Computed values

At the r2SCAN+rVV10 level, monoclinic Cs₃AcU₂Te₆ (C2/m) shows a shortest U–Te bond length of 3.21 Å, a shortest Ac–Te bond length of 3.32 Å and a shortest Cs–Te bond length of 3.76 Å.
According to DFT-r2SCAN, Y3PdAgAuIn3 (P-6) has a shortest Ag–In bond length of 2.82 Å, a shortest Pd–In bond length of 2.88 Å, a shortest Au–In bond length of 2.93 Å and a shortest Y–Pd bond length of 3.01 Å.
According to DFT-r2SCAN, rhombohedral PtTi₃Te₆ (R-3) has a shortest Ti–Te bond length of 2.77 Å and a shortest Pt–Te bond length of 2.78 Å.
At the r2SCAN+rVV10 level, trigonal Pu₃Br₇Cl (P3m1) shows a shortest Pu–Cl bond length of 2.83 Å and a shortest Pu–Br bond length of 2.90 Å.
At the DFT-r2SCAN level, Ni6AuZn5 (P2/m) shows a shortest Ni–Zn bond length of 2.45 Å and a shortest Ni–Au bond length of 2.56 Å.
At the r2SCAN+U level, monoclinic TlMn₃O₈ (C2/m) shows a shortest Mn–O bond length of 1.61 Å and a shortest Tl–O bond length of 2.81 Å.
At the DFT-r2SCAN level, orthorhombic KCdRhF₆ (Imma) shows a shortest Rh–F bond length of 1.97 Å, a shortest Cd–F bond length of 2.17 Å and a shortest K–F bond length of 2.70 Å.
According to DFT-r2SCAN, trigonal In₂AlF₉ (P321) has a shortest Al–F bond length of 1.81 Å and a shortest In–F bond length of 2.06 Å.
According to r2SCAN+rVV10, monoclinic Cs₂PbCe₂Se₆ (C2/m) has a shortest Ce–Se bond length of 2.86 Å, a shortest Pb–Se bond length of 3.07 Å and a shortest Cs–Se bond length of 3.59 Å.
According to DFT-r2SCAN, orthorhombic Y₆CoAs₂ (Imm2) has a shortest Y–Co bond length of 2.71 Å and a shortest Y–As bond length of 3.07 Å.
According to DFT-r2SCAN, Hf2PdSi2 (Immm) has a shortest Si–Si bond length of 2.35 Å, a shortest Pd–Si bond length of 2.42 Å and a shortest Hf–Si bond length of 2.77 Å.
At the DFT-r2SCAN level, orthorhombic TaW (Imma) shows a shortest W–W bond length of 2.73 Å and a shortest Ta–W bond length of 2.78 Å.
According to DFT-r2SCAN, orthorhombic Y₁₁Ir₄Zn₉ (Cmmm) has a shortest Ir–Zn bond length of 2.73 Å, a shortest Y–Ir bond length of 2.83 Å, a shortest Zn–Zn bond length of 2.90 Å and a shortest Y–Zn bond length of 3.02 Å.
According to DFT-r2SCAN, tetragonal Y₅Sc₃ (P4mm) has a shortest Y–Sc bond length of 3.33 Å and a shortest Sc–Sc bond length of 3.36 Å.
At the DFT-r2SCAN level, orthorhombic Y₃Ru₂Ga₉ (Immm) shows a shortest Ga–Ga bond length of 2.53 Å, a shortest Ru–Ga bond length of 2.61 Å, a shortest Y–Ru bond length of 2.98 Å and a shortest Y–Ga bond length of 3.05 Å.
According to r2SCAN+U+rVV10, CoZrBr6 (C2/c) has a shortest Co–Br bond length of 2.60 Å and a shortest Zr–Br bond length of 2.63 Å.
At the r2SCAN+rVV10 level, monoclinic Tl₂PbThS₄ (P2/m) shows a shortest Th–S bond length of 2.75 Å, a shortest Pb–S bond length of 2.95 Å and a shortest Tl–S bond length of 3.15 Å.
At the r2SCAN+rVV10 level, monoclinic Cs₂RbBiCl₆ (P2₁/c) shows a shortest Bi–Cl bond length of 2.71 Å, a shortest Rb–Cl bond length of 3.13 Å and a shortest Cs–Cl bond length of 3.44 Å.
At the DFT-r2SCAN level, trigonal K₃AcU₂O₉ (P-3m1) shows a shortest U–O bond length of 2.02 Å, a shortest Ac–O bond length of 2.45 Å and a shortest K–O bond length of 3.07 Å.
According to r2SCAN+U, Cu3(PO4)2 (P21/c) has a shortest P–O bond length of 1.51 Å and a shortest Cu–O bond length of 1.94 Å.
At the DFT-r2SCAN level, monoclinic TiTa₂Se₄ (C2/m) shows a shortest Ta–Se bond length of 2.57 Å and a shortest Ti–Se bond length of 2.59 Å.
At the DFT-r2SCAN level, monoclinic Ba₈ZnSn₂ (C2/m) shows a shortest Ba–Sn bond length of 3.51 Å and a shortest Ba–Zn bond length of 3.52 Å.
According to r2SCAN+rVV10, rhombohedral Cs₃Rb₃BaI₈ (R-3m) has a shortest Ba–I bond length of 3.45 Å, a shortest Rb–I bond length of 3.66 Å and a shortest Cs–I bond length of 3.82 Å.
At the DFT-r2SCAN level, monoclinic Hf₂Nb₄In₃C₃ (C2/c) shows a shortest Nb–C bond length of 2.19 Å, a shortest Hf–C bond length of 2.26 Å and a shortest Hf–In bond length of 3.05 Å.
At the r2SCAN+rVV10 level, HgIn2HfBr6 (P1) shows a shortest Hf–Br bond length of 2.56 Å and a shortest Hg–In bond length of 2.97 Å.
According to DFT-r2SCAN, orthorhombic Y₆ZnSi₂ (Immm) has a shortest Si–Si bond length of 2.38 Å, a shortest Y–Si bond length of 2.87 Å and a shortest Y–Zn bond length of 3.06 Å.
At the DFT-r2SCAN level, orthorhombic V₂CoSi (Ama2) shows a shortest V–V bond length of 2.24 Å, a shortest V–Co bond length of 2.28 Å and a shortest Co–Si bond length of 2.48 Å.
According to DFT-r2SCAN, monoclinic Y₂HfO₅ (P2₁/c) has a shortest Hf–O bond length of 1.97 Å and a shortest Y–O bond length of 2.25 Å.
At the r2SCAN+rVV10 level, RbAgCl2 (Cmcm) shows a shortest Ag–Cl bond length of 2.54 Å and a shortest Rb–Cl bond length of 3.28 Å.
At the r2SCAN+U level, KCe2Cl6 (C2/c) shows a shortest Ce–Cl bond length of 2.89 Å and a shortest K–Cl bond length of 3.16 Å.
At the DFT-r2SCAN level, tetragonal Pu₂RuAg (P4/mmm) shows a shortest Pu–Ru bond length of 2.94 Å and a shortest Pu–Ag bond length of 3.25 Å.
At the DFT-r2SCAN level, monoclinic Sc₂FeC₂ (C2/m) shows a shortest Fe–C bond length of 1.89 Å and a shortest Sc–C bond length of 2.20 Å.